First-principles data

| compound | case | theory | remark | ground-state partial charge on F from Bader analysis [e] | final-state Bader charge of F, including the core-hole charge [e] |
|---|---|---|---|---|---|
| monoclinic HfO₂(-111) fluorinated to 18.3 F atoms/nm² | surface F atom (bonded to Hf; 0.5 Å below the adsorbate-free surface's top heavy atom) beside intact adsorbed W(CO)6, adsorbed at an areal density of 0.76/nm² | r2SCAN on r2SCAN+rVV10 geometries | the surface is metastable, as it has a lower form; a bond of the surface opens | -0.68 | 0.04 |